compound & symmetry & case & method & remark & result & lab value \\
\hline
clean Mo(110) & - & reaction MoO2(acac)2 → MoO(acac)2* + O* (MoO2(acac)2 = bis(acetylacetonato)dioxomolybdenum) at a full inhibitor layer of butanethiol (bound by BuSH → C4H9S* + ½ H2; 5.9 per nm²), less one molecule per cell,, supercell area 1.54 nm², p$_{gas}$ = 10 Pa & transition-state theory on rev-vdW-DF2//r2SCAN+rVV10 & not checked against measurements; from a constrained structure, not a true saddle; the inhibitors move aside, over an unknown barrier; the top may be a constrained point on the way into the layer; with estimated vibrations & log₁₀ of the net reaction rate per surface site (s⁻¹) at 150 °C, side reactions ignored -27.7; log₁₀ of the net reaction rate per surface site (s⁻¹) at 250 °C, side reactions ignored -22.9; log₁₀ of the net reaction rate per surface site (s⁻¹) at 350 °C, side reactions ignored -19.7 & - \\
amorphous phase of In-Ga-Zn-O with 1:1:2 cation stoichiometry & - & Zn atom (bonded to 4 O; 3.56 Å from the defect) at an O vacancy holding one H (charge -1; as H on metal; the missing O was bonded to 2 Ga and 1 Zn; nearest metals Ga at 1.6 Å, Zn at 2.0 Å, In at 3.0 Å, Zn at 3.2 Å and Zn at 3.4 Å) & HSE06 on r2SCAN geometries & such values missed their lab check; a learned potential made the glass; it may ionize in a larger cell; metals trap two of the electrons, and in HSE06 such forms are almost never as stable as charge +1; includes a lasting rearrangement of the glass & nuclear quadrupole coupling constant C_Q of ⁶⁷Zn -13.1 MHz & - \\
gaseous ZnEt(nPr)⁺ & - & doublet, cation of: ethyl(propyl)zinc & ωB97X-D3(BJ) & - & Hirshfeld charge of the zinc atom 0.57 e; Hirshfeld (stockholder) charge of the coordinated ethyl group 0.19 e; Hirshfeld charge on the propyl ligand 0.23 e; Hirshfeld ρ$_s$(Zn) 0.04; Hirshfeld ρ$_{spin}$(C₂H₅) 0.48; Hirshfeld spin population on the propyl ligand 0.48 & - \\
pseudomorphic Ru film on fcc Co(100) & - & 1 ML coverage & r2SCAN+rVV10 & - & work function, φ 5.23 eV; closest film–substrate contact to Co, first film layer 2.60 Å; average Bader charge of the first-layer atoms -0.13 e; magnitude of the Hirshfeld spin moment per top-layer atom 0.49 μ_B; ε$_d$ − E$_F$ (top layer) -1.79 eV & - \\
CH$_3$C(CH$_2$)N* → CH$_3$C(CH)N* + H* on the Si-terminated (10$\bar{1}$1) surface of hexagonal MoSi$_2$ & - & - & rev-vdW-DF2 & this method missed its lab check & activation barrier relative to the adsorbed reactant 0.91 eV & - \\
Hf(OiPr)4 adsorbed on amorphous SiO2 with 2.1 OSiMe3 and 2.1 OH per nm² & - & intact molecule, surface coverage 0.69 nm^-2 & r2SCAN+rVV10 & not checked against measurements; one small patch, and a learned potential made the glass; counts from the monomer, though the vapour can be largely dimers; the surface is metastable, as it has a lower form; at best metastable, as a reacted form is lower in r2SCAN+rVV10 & adsorption energy E$_{ads}$ (negative = exothermic) -1.11 eV & - \\
amorphous InGaZnO$_4$ with a low mass density of 4.75 g cm⁻³ & - & Ga atom (neighbours O at 1.84, 1.87 and 1.87 Å; H at 1.62 Å; nearest metal Zn at 3.16 Å; 1.62 Å from the defect) at an O vacancy holding two H (charge 0; as two H on metals; the missing O was bonded to 2 In, 1 Ga and 1 Zn; nearest metals In at 2.0 Å, Ga at 2.3 Å, In at 2.5 Å, Zn at 2.5 Å and Zn at 3.4 Å) & LAK on r2SCAN geometries & such values missed their lab check; a learned potential made the glass; the sign means little, as η is near 1 & NQCC C_Q for Ga-71 10.4 MHz; quadrupolar asymmetry 0.88 & - \\
Co(tmeda) adsorbed on Si-terminated CoSi2(111) precovered with 16.1 Si per nm² & - & 1.12 nm² cell, tmeda: tetramethylethylenediamine & rev-vdW-DF2 & this method missed its lab check on clean surfaces & formation energy relative to Co(s), CH$_4$(g), NH$_3$(g) and H$_2$(g) 4.40 eV; E$_{ads}$ − E$_{ads}$(clean surface), positive if weaker 0.66 eV & - \\
O dangling bond on an O with a single Al neighbor near the interface of amorphous Al$_2$O$_3$ on single-layer WSe$_2$ & - & a-Al$_2$O$_3$ side of interface 2, d = 1.2 Å & HSE06+D3(BJ) & one site in one model; one charge is only metastable; the glass itself may hold the carrier; not converged with the cell's size; this method missed its lab check; includes rebonding & configuration coordinate displacement ΔQ for the +1/0 transition 11.9 amu^½ Å & - \\
the Σ21 (4-21)[11-2] symmetric tilt grain boundary in CsCl-type RuAl & - & - & LAK + Landauer transport & the same calculation in r2SCAN missed its lab check on pure metals' clean boundaries & resistance–area product (RA) 1.41 fΩ m²; electron reflection coefficient R (mean) 65.4 %; conductance per area from the Landauer formula 0.4641 ×10¹⁵ S/m² & - \\
single In atom on free-standing graphene with a C monovacancy & - & - & HSE06+rVV10 on r2SCAN+rVV10 geometries & not checked against measurements & E$_b$ for penetration through the sheet, from the landing site 3.73 eV & - \\
AlN & - & Mg on the Al site (Mg$_{Al}$) & r2SCAN with HSE06 band edges + a polaron self-interaction correction & may be too deep; the host's gap may be too narrow; this method missed its lab check & transition level ε(0/-) measured from the VBM 1.07 eV; transition level ε(0/-) measured down from the CBM 4.52 eV & AlN (P63mc): defect level above the valence band 630 meV (for Mg, acceptor), defect level above the valence band 630 meV (for Mg, acceptor, activation energy) \\
Ba-substituted m-phase Hf$_{0.5}$Zr$_{0.5}$O$_2$ (P21/c) with a Ba cation fraction of 3.12% and a compensating O-vacancy fraction of 1.56% & - & epitaxially strained to the (001) plane of the polar phase at 0% biaxial strain, in its own lowest-energy orientation, single Zr$_{16}$Hf$_{15}$BaO$_{63}$ SQS & GGA-PBEsol & not checked against measurements & smallest pseudocubic lattice constant 5.037 Å; intermediate pseudo-cubic cell parameter 5.262 Å; length of the longest pseudocubic cell edge 5.282 Å & - \\
Pt$_5$ZnAs & P4/mmm & DFT-r2SCAN optimised crystal structure & HSE06 + Boltzmann transport with a constant relaxation time & the same calculation in r2SCAN missed its lab check on Hall coefficients for a constant mean free path & ordinary R$_H$ at 295 K (H ∥ a, low-field limit, negative if electron-like) 3.77 ×10⁻¹⁰ m³/C; ordinary Hall resistivity per unit field ρ$_H$/B at 295 K for weak B along c (negative for electron-like conduction) 2.80 ×10⁻¹⁰ m³/C; direction-averaged ordinary low-field Hall coefficient R$_H$ at 295 K (negative for electrons) 3.44 ×10⁻¹⁰ m³/C & - \\
amorphous Al2O3 with 7.2 OH per nm² & - & tricarbonyl(cycloheptatriene)molybdenum adsorbed on a full inhibitor layer of bis(dimethylamino)dimethylsilane (bound by SiMe2(NMe2)2 + H* → SiC4H12N* + C2H7N; 1.8 per nm²), 1.11 nm² cell & transition-state theory on ωB97M-V//r2SCAN+rVV10 & not checked against measurements; one patch of a glass that a learned potential made; the slab has a lower form; with estimated vibrations & activation energy for molecular desorption from the Arrhenius equation at 250 °C 0.63 eV; log10[k$_{des}$,mol (s⁻¹)] at 150 °C 10.4; log10[k$_{des}$,mol (s⁻¹)] at 250 °C 11.9; log10[k$_{des}$,mol (s⁻¹)] at 350 °C 12.8 & - \\
dimerized Si(100) (2×1) fully covered by OH/H pairs, one per dimer, with the OH groups in line along one side of the row & - & F atom (bonded to B; one of 3 alike) of intact adsorbed BF3, surface coverage 0.85 nm⁻² & PBEsol ΔSCF on r2SCAN+rVV10 geometries & its lab check passed, but had no case like this & F 1s XPS binding energy referred to the vacuum level of the surface before adsorption and calibrated to a single measured peak 690.39 eV & - \\
NH$_2$(ads) → NH(ads) + H(ads) on the Ir(211) surface & - & - & r2SCAN+rVV10//rev-vdW-DF2 & not checked against measurements & reaction energy with each species adsorbed separately 0.07 eV & - \\
tricarbonyl(1,3-cyclohexadiene)ruthenium adsorbed on bare TiN(100) & - & intact molecule, surface coverage 0.86 nm^-2 & rev-vdW-DF2 & - & closest bonding distance of adsorbate C to surface Ti 2.19 Å & - \\
hydroxylated ($\bar{1}$11) surface of monoclinic ZrO$_2$ with 4.5 bridging OH groups per nm² & - & Hf atom (in C9H24HfN3; bonded to 3 N, and to 2 O of the surface) of the adsorbed product of the step O-H* + Hf(NEtMe)4 → O-Hf(NEtMe)3* + HNEtMe, surface coverage 0.75 nm⁻² & HSE06 ΔSCF on r2SCAN+rVV10 geometries & its lab check passed, but had no case like this; its calibration, in a metal, may not carry over; the product may have lower forms; less sure for a transition metal in a compound & Hf 4f7/2 XPS binding energy referred to the vacuum level of the surface before adsorption and calibrated to a single measured peak 20.07 eV & - \\
interstitial O$_2$ in amorphous In-Zn-O (In:Zn = 1:5) & - & at a site beside a void where it rests at charge 0 as a triplet O2 molecule, with O bonded to Zn at 2.27 Å, and O bonded to Zn at 2.34 Å, Zn at 2.50 Å & HSE & a learned potential made the glass; not checked against measurements, and a related check on crystals missed; one site in one model & transition level ε(0/2-) measured down from the CBM 0.76 eV; transition level ε(0/-) measured down from the CBM 1.27 eV; transition level ε(-/2-) measured down from the CBM 0.25 eV & - \\
Re & P6$_3$/mmc & Ni diffusion via vacancies, substituting for Re, as a complex with a vacant Re site & RPBE on r2SCAN geometries & not checked against measurements & in-plane migration barrier, (001) plane 1.79 eV; upper-bound activation energy for migration in three dimensions 1.82 eV; maximum saddle-point energy of the dopant-moving jumps, with the lowest dopant–vacancy pair as zero 1.77 eV; vacancy–solute binding energy, positive for attraction 0.08 eV & - \\
W & - & vacancy-assisted diffusion of substitutional Co on W sites, path: the lowest for long-range travel & GGA-PBEsol & this method missed its lab check & pressure derivative of the migration barrier, dE_m/dP -0.3 Å^3; biaxial strain sensitivity of the activation energy for migration, (110) plane, tension positive, signed minimum over orientations -57 meV/%; rate of change of the diffusion barrier with equibiaxial tensile strain in the (110) plane, highest value over orientations 59 meV/%; lower limit over orientations of the slope of hopping barrier versus tensile strain, uniaxial loading along [100] -6 meV/%; maximum strain derivative of the migration barrier over orientations, uniaxial stress along [100] (tensile strain positive) 7 meV/% & - \\
the gas-phase dissociative ionization e⁻ + WH2Cl4 → WH2Cl3⁺ + Cl + 2 e⁻ & - & - & r2SCAN-D4//ωB97X-D3(BJ) & not checked against measurements & 0 K thermochemical limit for the reaction 10.98 eV & - \\
further I atom added to Rh(111) with an existing I coverage of 6.0 atoms nm⁻² & - & cell cross-section 1.01 nm^2 & rev-vdW-DF2 & - & shortest interfacial I–Rh bond, adsorbate I to surface Rh 2.63 Å & - \\
hcp Zn & P63/mmc & (0001) top surface, current along [11-20], single crystal with fully diffuse surfaces & r2SCAN + a Boltzmann size-effect model & not checked against measurements & electrical resistivity at T = 295 K for a square cross-section interconnect line with 5 nm width 20.0 μΩ-cm; electrical resistivity at T = 295 K for a square cross-section interconnect line with 10 nm width 13.8 μΩ-cm; electrical resistivity at T = 295 K for a square cross-section interconnect line with 20 nm width 10.5 μΩ-cm & - \\
B-doped wurtzite Al$_{0.67}$Sc$_{0.33}$N with B on 4.17% of cation sites & - & zero stress, single Al$_{30}$Sc$_{16}$B$_2$N$_{48}$ SQS, homogeneous polarization switching via the nonpolar h-BN-like phase & r2SCAN+rVV10 & - & spontaneous polarization P$_s$ (half the switched charge along c) 108.6 μC/cm²; average anion displacement during polarization switching, measured against the cations 1.013 Å; effective anion charge averaged over the switching path -3.03 e & - \\
polar Pca2₁ phase of ZrO$_2$ with 3.12 cat.% Ba and compensating vacancies on 1.56% of O sites & - & film orientation (111), -2% biaxial strain, single quasi-random Zr$_{31}$BaO$_{63}$ supercell, lowest unconstrained path located for switching 32 formula units & r2SCAN+rVV10 & not checked against measurements & barrier height for polarization switching 26.2 meV per formula unit & - \\
Mo3Al & Pm-3n & interstitial Cl & r2SCAN + defect scattering theory & not checked against measurements & Δρ$_0$/c in the dilute limit 44.4 μΩ cm per at.% & - \\
a-Si$_3$N$_4$ with an areal density of 4.3 per nm² for NH$_2$ and 4.3 per nm² for NH & - & reaction [C2H4S2]H* + HfCl4 → [C2H4S2]HfCl3* + HCl at a full inhibitor layer of 1,2-ethanedithiol (bound by ethanedithiol + NH2* → C2H5S2* + NH3; 3.4 per nm²), less one molecule per cell,, supercell area 1.16 nm², p$_{gas}$ = 10 Pa & transition-state theory on optB88-vdW//r2SCAN+rVV10 & not checked against measurements; a lower path may exist; its edge-sharing tetrahedra may be unusually reactive; one patch of a glass that a learned potential made; the reference layer relaxed to a lower form; the slab has a lower form; with estimated vibrations & log₁₀ of the net reaction rate per surface site (s⁻¹) at 150 °C, side reactions ignored -3.2; log₁₀ of the net reaction rate per surface site (s⁻¹) at 250 °C, side reactions ignored -1.9; log₁₀ of the net reaction rate per surface site (s⁻¹) at 350 °C, side reactions ignored -1.7 & - \\
splitting of Si(OH)F$_2$–CH$_3$ (a cluster mimicking low-k organosilica) at the Si–C bond by HF$_2$⁻ under aqueous conditions & - & 3 extra explicit H2O, [etchant] = 1 M, associative pathway & B3LYP-D4/C-PCM & this method missed its lab check; B3LYP-D4 and ωB97M-V disagree, so the saddle may be misplaced & free energy rise between the two structures that determine the ωB97M-V barrier (25 °C) 156.0 kJ mol⁻¹ & - \\
bare Ru(0001) versus amorphous HfO2 with 6.7 OH per nm² & - & initial uptake of (cyclopentadienyl)tris(dimethylamido)hafnium after the inhibitor trimethylamine (100 Pa; a layer with a one-molecule gap in each cell wherever it stays), precursor at 10 Pa & transition-state theory on rev-vdW-DF2//r2SCAN+rVV10 (no better than guessing on published processes) & this method missed its lab check on sticking probabilities; first steps on ideal surfaces, not a film's selectivity; one patch of a glass that a learned potential made; this approach missed its lab check on selectivity; uptake on Ru(0001) may be too high & log10 uptake rate on Ru(0001) minus log10 uptake rate on HfO$_2$ at 150 °C -5.7; log10 uptake rate on Ru(0001) minus log10 uptake rate on HfO$_2$ at 250 °C -6.7; log10 uptake rate on Ru(0001) minus log10 uptake rate on HfO$_2$ at 350 °C -7.0 & - \\
near-interface regular Zn–O bond, a-HfO$_2$ on a-InGaZnO$_4$ & - & 0.4 Å into the amorphous HfO2 from interface 1, total charge 0, reaction: Zn-O + H2 → Zn-H + H-O & RPBE & one path at one site in one model; the reactants have a lower arrangement; not checked against measurements & E$_{TS}$ − E$_{IS}$ 0.64 eV & - \\